Simulation summary

According to r2SCAN+D4, TbBr (terbium monobromide) (space group R-3m, #166) has a V/N of 30.8 Å³ per atom. According to DFT-r2SCAN, CuMg2GaSe4 (space group I-4) has a V/N of 24.0 Å³ per atom.